Computed values

Q: What does r2SCAN give for Au$_{2}$HfPd$_{4}$ (space group P1)?
A: The formation energy is -0.52 eV per atom.

Q: What does r2SCAN give for LiMnNpS$_{4}$ (space group C2/c)?
A: The hole mass (at 14° from the normal to the ab plane) is 0.66 m_e, the hole mass (at 14° from a) is 2.7 m_e and the hole mass (along b) is 3.8 m_e.